Q: What does harmonic transition-state theory on RPBE//rev-vdW-DF2 give for the reaction CHCHO* → HCO* + CH* on Ru(10-11)?
A: The log10 of the forward rate constant in s⁻¹ at 200 °C is 7.5, the log10 of the forward rate constant in s⁻¹ at 300 °C is 8.6, the log10 of the forward rate constant in s⁻¹ at 400 °C is 9.3 and the 300 °C reverse rate constant per site at unit coverages, log10(k/s⁻¹) is 0.6.

Task: estimate the LAK on r2SCAN geometries result for an In atom (bonded to 4 O; to 5 O without the defect; 2.07 Å from the defect) at an O vacancy (charge 0; the missing O was bonded to 1 In, 1 Ga and 1 Zn; nearest metals Ga at 1.5 Å, Zn at 1.6 Å, In at 2.1 Å, In at 3.2 Å and In at 3.4 Å) in amorphous oxide with a metal composition of In:Ga:Zn = 4:2:3 (remark: such values missed their lab check, which had only other elements; a learned potential made the glass).
Answer: ¹¹⁵In nuclear quadrupole coupling constant (C_Q) -296 MHz

Task: estimate the rev-vdW-DF2 result for O absorbed interstitially just under the Si-terminated NbSi2(10-12) surface (O areal density 1.0 nm⁻², energetically preferred site between 2.15 and 4.3 Å deep).
Answer: vertical position of O above the clean surface's outermost atoms -3.44 Å, r(O–nearest Si) 1.74 Å and Bader charge of the oxygen atom -1.63 e

Task: estimate the r2SCAN + dilute-defect thermodynamics result for an aluminum interstitial (Al_i) in vanadium trialuminide (I4/mmm) (TiAl3 prototype, Pearson symbol tI8) (remark: not checked against measurements; a host atom left its site as it relaxed; may not be converged with the cell's size).
Answer: effective defect formation energy in the stoichiometric compound at low temperature 5.08 eV

Q: What does r2SCAN on HSE06 geometries give for a pair made of an oxygen monovacancy and carbon substituting for oxygen (V_O–C_O) in m-hafnium oxide (charge +1, spin 1/2, on the O site with 4 Hf at a mean 2.20 Å and the O site with 3 Hf at a mean 2.08 Å, about C1 symmetry, nucleus: Hf with 5 O at 2.04 to 2.17 Å and 1 C at 2.16 Å, 2.16 Å from the atom with the most spin) (remark: this charge is never the stable one)?
A: The site spin magnetisation (Voronoi-cell integration) is 0.021 electrons.

Task: estimate the ωB97M-V/SMD//B3LYP-D4 result for the first transition state in the aqueous cleavage of the Si-N bond of Si(NHSiH3)2(OH)-NHSiH3 (a cluster model of silicon nitride) by HF with H3O⁺ (3 further explicit waters, etchant at 1 mol/L, its parts already together, associative path; at this point: Si-F forms and 2 H transfers).
Answer: Wiberg bond index (WBI) for the Si-N bond to the departing group 0.55, intrinsic atomic orbital (IAO) charge on the Si center 1.79 e, IAO charge on the leaving N -0.95 e and Wiberg bond order of the Si–F bond being formed 0.12

Task: estimate the optB88-vdW//rev-vdW-DF2 result for the reaction C2H4* → CH2CH* + H* on Rh(111) precovered with 4.0 CH per nm² (1.01 nm² cell) (remark: not checked against measurements).
Answer: ΔE_r (each adsorbed species calculated separately) 0.01 eV

Task: estimate the r²SCAN result for a Zn atom (neighbours O at 1.93, 1.93, 1.96 and 2.12 Å; nearest metal Zn at 2.94 Å; 3.39 Å from the defect) at an O vacancy (charge +2; the missing O was bonded to 2 In and 1 Zn; nearest metals Zn at 2.0 Å, In at 2.1 Å, In at 2.3 Å, Zn at 2.7 Å and Zn at 3.1 Å) in InGaZnO4 (amorphous) (remark: not checked against measurements; a learned potential made the glass; without the cell's charged background, about 0.2 eV higher per unit of positive charge; with the core hole its sign may differ).
Answer: initial-state contribution to the Zn 1s binding energy shift from the average over Zn atoms in the defect-free film -0.02 eV and change in the atom's initial-state Zn 1s binding energy on introducing the defect -0.82 eV

Q: What does LAK + Boltzmann transport with a constant mean free path give for YCd3 (Fm-3m) (structure optimized with r2SCAN) (remark: not checked against measurements)?
A: The three-axis-averaged transverse orbital Δρ/ρ(0) at Bℓ = 100 T nm (ℓ the mean free path) is 0.30 %, the three-axis-averaged transverse orbital Δρ/ρ(0) at Bℓ = 1000 T nm (ℓ the mean free path) is 12 %, the orbital Δρ_∥/ρ_0 averaged over three axes at Bℓ = 100 T·nm is 0.37 % and the orbital Δρ_∥/ρ_0 averaged over three axes at Bℓ = 1000 T·nm is 13 %.

Task: estimate the DD-PBE0 on r2SCAN geometries result for calcium interstitial in hydrogenated SiCN glass, 39 at.% hydrogen (in the 0 charge state, mean over the most stable site of each cell) (remark: not checked against measurements; the glass is a bond-switching model).
Answer: solution energy relative to a free calcium atom -2.32 eV

Q: What does LAK on r2SCAN geometries give for a Zn atom (bonded to 4 O; 3.27 Å from the defect) at interstitial H (charge -1; as H on metal; nearest metals Zn at 1.6 Å, Zn at 1.9 Å, Ga at 2.2 Å, Ga at 3.0 Å and Ga at 3.1 Å) in Ga-Zn-O in the amorphous phase (Ga:Zn at. ratio 1:1) (remark: such values missed their lab check; a learned potential made the glass; usually not the lowest form at this charge)?
A: The C_Q(⁶⁷Zn) is 10.5 MHz.

Task: estimate the r2SCAN+rVV10 on r2SCAN geometries result for amorphous LaAlO3 with one added Cu atom (+1 charge state, average over supercells) (remark: not checked against measurements; a learned potential made the glass).
Answer: barrier to diffuse 10 Å from its lowest-energy site 1.72 eV

Q: What does r²SCAN give for Si-doped GaAs (F-43m, 3.4×10²⁰ cm⁻³, 1.56% of Ga sites substituted) (periodically repeated neutral dopants, lattice constants fixed at the undoped r2SCAN values, no SOC) (remark: not checked against measurements; the sampled k-points may miss some valleys)?
A: The penetration of the Fermi level into the conduction band is 0.633 eV.

Q: What does RPBE//rev-vdW-DF2 give for the reaction RhCl(PF3)2* → RhCl(PF3)* + PF3* on Al/Rh-terminated RhAl(110) (remark: this method puts whole depositions too far uphill)?
A: The ΔE_r (each adsorbed species calculated separately) is -0.98 eV.

Task: estimate the HISS result for an interstitial O2 molecule in a-InGaO with In:Ga = 2:1 (site bordering a void, geometry at charge 0: spin-triplet O2, one O without metal bonds, the other with d(O–In) = 2.62 Å) (remark: a learned potential made the glass; not checked against measurements, and a related check on crystals missed; one site in one model).
Answer: transition level (0/2-) below E_c 1.31 eV, acceptor level (0/-) below E_c 1.23 eV and double acceptor level (-/2-) below E_c 1.39 eV

Task: estimate the HSE06 result for interstitial Al in cubic SrTiO3 (Pm-3m) (with the pure elements as reservoirs) (remark: a lower state may be missing; not checked against measurements).
Answer: E_form (E_F at midgap) -1.47 eV, preferred defect charge q with the electron chemical potential at mid-gap 3 e and defect formation energy of the +3 charge state for E_F at the valence band edge -6.46 eV

Task: estimate the HSE06-D3(BJ)//r2SCAN+rVV10 result for the reaction Cl* + H* → HCl(g) (recombinative desorption) at the two atoms of one dimer (Si-Cl and Si-H) on otherwise adsorbate-free Si(001) 2×1 surface with one Sn atom in the subsurface directly under the adsorption site (slab model with a 2.36 nm² lateral cell) (remark: r2SCAN+rVV10 missed its lab check on barriers; the saddle may be that of another motion).
Answer: E_act 2.49 eV, reverse barrier from the adsorbed products 0.01 eV and ΔE‡_overall, largest rise from any state to a subsequent one, desorption step included 2.79 eV

Q: What does HSE06 give for Hf3Ni2Si3 (Cmcm) (r2SCAN-optimized geometry with lattice parameters a < b < c)?
A: The average carrier speed at the Fermi level is 5.20 ×10⁵ m/s.

Task: estimate the r2SCAN-D4//ωB97X-D3(BJ) result for the gas-phase dissociative ionization e⁻ + GeCl3(dmp) → GeCl2(dmp) + Cl⁺ + 2 e⁻ (dmp: 3-dimethylaminopropyl) (remark: not checked against measurements).
Answer: 0 K thermochemical limit for the reaction 16.65 eV

Q: What does vdW-DF2 give for GaCl3 adsorbed on Ir(111), with a quarter layer of O in fcc hollows (2×2) (coverage 0.98 per nm², intact) (remark: at best metastable, as a reacted form is lower in r2SCAN+rVV10)?
A: The shortest bond length between an Ga atom of the adsorbate and an O atom of the surface is 1.99 Å.

Q: What does HSEsol give for a pair made of a magnesium monovacancy and a magnesium monovacancy (V_Mg–V_Mg) in magnesium oxide (lowest-energy structure taken separately for each charge) (remark: the pair may not be bound; the supercell may bias an open shell's anisotropy; not checked against measurements)?
A: The lowest principal value of the defect elastic dipole, q = -3, Fermi energy at the valence-band maximum (expansion positive) is 8.4 eV, the intermediate principal value of the force dipole tensor (elastic dipole, positive for dilation of the crystal) in the -3 charge state, E_F at the valence band top is 11.5 eV and the P_1 in the -3 charge state for E_F = E_v (elastic dipole principal values ordered P_1 ≥ P_2 ≥ P_3, positive for dilatation of the crystal) is 13.0 eV.

Q: What does HSE06 (relaxed in HSE06) + transition-state theory with r2SCAN prefactors give for vacant O site in amorphous In–Ga–Zn oxide (In:Ga:Zn = 1:3:2) (remark: a learned potential made the glass; not checked against measurements)?
A: The sample-to-sample standard deviation of the diffusion activation energy, charge +2, 100–400 °C is 0.22 eV.

Q: What does PBEsol ΔSCF on r2SCAN+rVV10 geometries give for a C atom (in C2H6N; bonded to 3 H and N; one of 2 alike) of the adsorbed product of the step Hf(NMe2)4 → Hf(NMe2)3* + NMe2* on pristine tungsten (110) substrate (adsorption density 0.88 nm⁻²) (remark: not checked against measurements; the product may have lower forms)?
A: The C 1s core-level shift (CLS) referenced to C with 3 H and one N as neighbors in the free Hf(NMe2)4 molecule, with the adsorbate-free substrate's work function added is -0.76 eV.

Task: estimate the rev-vdW-DF2 result for MoO2I2 on Si-terminated Mo3Si(110).
Answer: closest Mo(ads)–Si(surf) contact 2.39 Å, shortest Mo_ads–Mo_surf distance 2.69 Å, closest I(ads)–Mo(surf) contact 2.99 Å, closest I(ads)–Si(surf) contact 3.14 Å, closest O(ads)–Si(surf) contact 1.70 Å and closest O(ads)–Mo(surf) contact 2.20 Å

Q: What does r²SCAN give for a Zn atom (neighbours O at 2.01, 2.06, 2.06, 2.13 and 2.18 Å; nearest metal Ga at 2.99 Å) in amorphous In-Ga-Zn oxide (In:Ga:Zn = 1:1:2) (defect-free, quenched sample 3) (remark: not checked against measurements; a learned potential made the glass)?
A: The initial-state contribution to the Zn 1s binding energy shift from the average over Zn atoms in the defect-free film is 0.12 eV.

Task: estimate the HSE06 result for strontium substituting for silicon (Sr_Si) in β-silicon nitride (remark: this charge state isn't settled).
Answer: Sr–N nearest-neighbour bond length for charge +4 2.40 Å, off-centre displacement of the Sr atom at charge +4 2.57 Å, Sr–N nearest-neighbour bond length for charge +3 2.39 Å, off-centre displacement of the Sr atom at charge +3 2.49 Å, Sr–N nearest-neighbour bond length for charge -1 2.33 Å and off-centre displacement of the Sr atom at charge -1 2.25 Å

Task: estimate the HSE06 result for lithium substituting for tin (Li_Sn) in tetragonal rutile tin dioxide (q = -3).
Answer: d(Li–O) for the 2 closest O atoms 2.10 Å, stretching force constant between lithium and each of its 2 nearest oxygen atoms 0.1 eV/Å², lithium–oxygen separation for the 3rd to 6th closest neighbouring oxygen atoms 2.15 Å and Li–O bond-stretching force constant k (3rd–6th closest O atoms) -0.3 eV/Å²

Task: estimate the optB88-vdW on rev-vdW-DF2 geometries result for an ordered monolayer of the sulfonic acid C18H38O3S (R-SO3H → RSO3* + ½ H2, R = octadecyl) on pristine (0001) facet of Co (3.81 × 10¹⁴ molecules/cm², 1 per cell) (remark: this kind of calculation missed its lab check; such changes were mostly too negative; noisy by about 0.05 eV).
Answer: Φ_coated − Φ_uncoated -0.47 eV

Task: estimate the PBEsol result for a random distribution of Os on the Al sublattice of Os2Al3 (I4/mmm) (6.0 per 100 lattice sites, i.e. 10% of the Al sublattice, ferromagnetic initialization).
Answer: mean absolute local magnetic moment 0.02 μB and largest absolute magnetic moment on any atom 1.12 μB

Task: estimate the HSE06 result for an oxygen monovacancy (V_O) in A-type lanthanum oxide (charge -2, spin 1, on the O site with 4 La at a mean 2.39 Å, about C3v symmetry, nucleus: La with 7 O at 2.37 to 2.77 Å, 6.02 Å from the atom with the most spin) (remark: hardly checked against measurements for such a metal; the orbital term is left out, and may be large; the isotropic part lacks core polarization).
Answer: eigenvalue of the ¹³⁹La hyperfine interaction tensor with the smallest absolute value -54.8 MHz, principal ¹³⁹La hyperfine coupling of second-largest magnitude -54.8 MHz and eigenvalue of the ¹³⁹La hyperfine interaction tensor with the largest absolute value -71.7 MHz

Task: estimate the HSE06-D3(BJ)//r2SCAN+rVV10 result for the reaction Zn* + TiF4(g) → [1 Ti in Zn's place, with 2 F adsorbed]* + ZnF2(g) at a top Zn atom (originally bonded to 3 O) on unmodified (10-10) surface of B4-type (wurtzite) ZnO (periodic surface cell, 1.34 nm² in area) (remark: not checked against measurements).
Answer: energy change of the conversion reaction -0.07 eV

Task: estimate the ωB97M-V/SMD//B3LYP-D4 with 12 explicit outer waters result for the loss of H⁺ from [Ti(OH)3(H2O)3]⁺ to give [Ti(OH)4(H2O)2] in water (remark: this method missed its lab check; the method's mean absolute error on like measurements is 1.6 log units).
Answer: −log K_a at 25 °C 8.1 and standard reaction free energy ΔG° at 25 °C 46.2 kJ/mol